Calculated properties

Compound  Space group  Functional  Elastic Debye temperature θ_D [K]
FrRbK2Br4  P2/m  PBEsol  132.6